Computed values

compound	space group	functional	result
ZnAlMoO4	R3m, rhombohedral	r2SCAN meta-GGA	calculated density 5.85 g/cm^3; formation energy with respect to competing phases 35 meV/atom; crystal binding energy relative to isolated atoms 5.49 eV per atom
Ca4Rh3H12	Im-3m	r2SCAN meta-GGA	calculated density 4.18 g/cm^3; formation energy with respect to competing phases -22 meV/atom; crystal binding energy relative to isolated atoms 3.45 eV per atom; D(E_F) 0.13 per eV per atom
TiNi2Hg	Pmma	r2SCAN meta-GGA	calculated density 10.76 g/cm^3; formation energy with respect to competing phases 178 meV/atom; crystal binding energy relative to isolated atoms 3.77 eV per atom; D(E_F) 0.36 per eV per atom
Lu2V2Si3O12	I4_1/acd, tetragonal	r²SCAN+U+rVV10	calculated density 5.78 g/cm^3; formation energy with respect to competing phases 38 meV/atom